compound; symmetry; case; functional; remark; surface energy [J/m²]
Al6Cu5Ni (010) surface; Cmmm; 18.5 Å thick; HSE12s; doubtful: it includes the strain energy of another functional's geometry; 0.74
Ca3N3W (0001) surface; P63/m; 10.0 Å thick; r²SCAN; doubtful: the reference from which the result counts may be unsound; 0.66
HfZrCSi; P4/mmm; (110) surface, 10.0 Å film; HSE; doubtful: it includes the strain energy of another functional's geometry; 0.95
CoNi3Pd3 (010) surface; Imm2; 8.9 Å thick; PET-OMat-S (machine-learned potential); -; 1.93
AsBeHSr (11-20) surface; P3m1; 9.9 Å thick; r2SCAN+D3(BJ); -; 1.01
BaC2CaO6 (010) surface; P21/m; 5.2 Å thick; r2SCAN+D3(BJ)-ATM; doubtful: it includes the strain energy of another functional's geometry; 0.90
BeZn4S3Te2; R3m; (11-20) surface, 7.9 Å film; HSE; -; 0.10
Cd2PbSTe2 (11-20) surface; P3m1; 11.7 Å thick; MACE-MPA-0 (machine-learned potential); -; 0.16
BCdLiO3 (001) surface; P-1; 11.0 Å thick; GGA-PBEsol; -; 0.32
Au4CuPd3 (010) surface; C2/m; 8.0 Å thick; HISS; doubtful: it includes the strain energy of another functional's geometry; 1.25
Hf3N6TaTi2 (010) surface; C2/m; 9.3 Å thick; HSE; doubtful: it includes the strain energy of another functional's geometry; 2.58
P2PdRhSr (100) surface; I-4m2; 4.1 Å thick; HSE; doubtful: it includes the strain energy of another functional's geometry; 0.77